First-principles data

optB86b-vdW on r2SCAN geometries gives vacancy-assisted Hf migration in niobium disilicide (P6_222, #180) (on Nb's site, paired with a vacancy of Nb) (remark: not checked against measurements; an upper bound; activation energies built on it missed their lab check) an Em along [001] of 4.74 eV, an Em (3D), upper bound of 4.99 eV and a highest saddle-point energy for solute jumps, relative to the most stable solute–vacancy pair of 4.05 eV.
optB86b-vdW on r2SCAN geometries predicts that vacancy-assisted Li migration in AlSc (Pm-3m, #221) (on Sc's site, paired with a vacancy of Sc) (remark: not checked against measurements; the whole cell distorts, so it may depend on the cell's size; an upper bound; activation energies built on it missed their lab check) has an Em (3D) of 1.67 eV and a highest saddle-point energy for solute jumps, relative to the most stable solute–vacancy pair of 1.14 eV.
PBEsol on r2SCAN geometries gives vacancy-assisted In migration in vanadium aluminium carbide (P6_3/mmc, #194) (on Al's site, paired with a vacancy of Al) (remark: not checked against measurements; activation energies built on it missed their lab check) a migration barrier within the (001) plane of 0.78 eV and a highest saddle-point energy for solute jumps, relative to the most stable solute–vacancy pair of 0.63 eV.
optB86b-vdW on r2SCAN geometries predicts that Au interstitial migration in Nb4N3 (I4/mmm, #139) (remark: not checked against measurements) has a migration barrier within the (001) plane of 3.55 eV, an Em (3D), upper bound of 4.25 eV and a highest saddle-point energy along the Au diffusion path relative to bulk Au of 8.51 eV.
GGA-PBEsol predicts that diffusion of the interstitial F along the Σ5 (210)[001] symmetric tilt grain boundary in CsCl-type NiAl (remark: not checked against measurements) has an activation energy for migration along [001] of 0.11 eV, an activation energy for migration along [1-20] of 2.01 eV, a lowest-direction migration energy relative to bulk of -0.13 eV and a migration barrier in the easiest direction minus the bulk's, plus the segregation energy of -2.18 eV.
GGA-PBEsol predicts that diffusion of the pair of substitutional S and a vacancy on Si sites along the coincidence interface of C54 TiSi2(001) with N-terminated wurtzite AlN(000-1) (matched at 4:9 surface cells, rotated by 0.1°, AlN strained by 2.5% and 1.9%, with a the shortest axis and c the longest) (remark: the same calculation in r2SCAN missed its lab check; an idealized interface) has an activation energy for migration along [110] of 2.31 eV, an Em in the plane, perpendicular to [110] of 2.31 eV, a lowest-direction migration energy relative to bulk of 1.33 eV and a migration barrier in the easiest direction minus the bulk's, plus the segregation energy of -0.75 eV.
r²SCAN gives Ca migration by the interstitial mechanism in anatase TiO2 (I41/amd) (path: the lowest for long-range travel, charge +2) (remark: not checked against measurements) a migration barrier of 0.79 eV.
RPBE on r2SCAN geometries predicts that vacancy-assisted Sn migration in rhodium aluminide (Pm-3m, #221) (starting from Sn on Rh's site and a vacancy of Rh, whose lowest pair has Sn moved to Al's site) (remark: not checked against measurements; an upper bound; activation energies built on it missed their lab check) has an Em (3D) of 3.17 eV and a highest saddle-point energy for solute jumps, relative to the most stable solute–vacancy pair of 0.95 eV.
r²SCAN predicts that vacancy-assisted Cd migration in ruthenium monoaluminide (Pm-3m, #221) (on Ru's site, paired with a vacancy of Ru) (remark: not checked against measurements; an upper bound; activation energies built on it missed their lab check) has an Em (3D) of 2.37 eV and a highest saddle-point energy for solute jumps, relative to the most stable solute–vacancy pair of 1.69 eV.
r²SCAN predicts that Al interstitial migration in hafnon (hafnium(IV) silicate) (path: the lowest for long-range travel, charge +1) (remark: not checked against measurements) has a migration barrier of 1.77 eV.
PBEsol on r2SCAN geometries predicts that vacancy-assisted Ta migration in hafnium(IV) carbide (Fm-3m, #225) (on Hf's site, paired with a vacancy of Hf) (remark: not checked against measurements; activation energies built on it missed their lab check) has an Em (3D) of 6.43 eV and a highest saddle-point energy for solute jumps, relative to the most stable solute–vacancy pair of 6.43 eV.
PBEsol on r2SCAN geometries predicts that migration of the Zn_Ti–V_Ti pair in Ti2CN (I4_1/amd, #141) (an ordered alloy) (remark: not checked against measurements; activation energies built on it missed their lab check) has an Em (3D) of 3.96 eV and a highest saddle-point energy for solute jumps, relative to the most stable solute–vacancy pair of 1.05 eV.
r²SCAN gives vacancy-assisted Rh migration in Al3Ni2 (P-3m1, #164) (on Ni's site, paired with a vacancy of Ni) (remark: not checked against measurements; activation energies built on it missed their lab check) a migration barrier within the (001) plane of 2.75 eV, an Em (3D), upper bound of 2.82 eV and a highest saddle-point energy for solute jumps, relative to the most stable solute–vacancy pair of 2.75 eV.
RPBE predicts that diffusion of the pair of substitutional Mn and a vacancy on Si sites along the (114)[1-10] symmetric tilt grain boundary in C11b MoSi2 (remark: not checked against measurements) has an activation energy for migration along [1-10] of 1.92 eV.
optB86b-vdW on r2SCAN geometries predicts that Ga interstitial migration in titanium monosilicide (Pnma, #62) (axes b < c < a) (remark: not checked against measurements) has an Em along [010] of 1.91 eV, an Em (3D) of 2.04 eV, a highest saddle-point energy along the Ga diffusion path relative to bulk Ga of 5.93 eV, a relative energy of the true interstitial configuration, referenced to the most stable configuration with the atom on a host site of 0.22 eV and a diffusion barrier between interstitial sites, excluding paths that rest on a host atom's site of 1.69 eV.
r²SCAN predicts that Sn migration by the interstitial mechanism in TiN (Fm-3m) (remark: not checked against measurements) has an Em (3D) of 1.75 eV, a highest saddle-point energy along the Sn diffusion path relative to bulk Sn of 17.02 eV, a relative energy of the true interstitial configuration, referenced to the most stable configuration with the atom on a host site of 0.47 eV and a diffusion barrier between interstitial sites, excluding paths that rest on a host atom's site of 1.28 eV.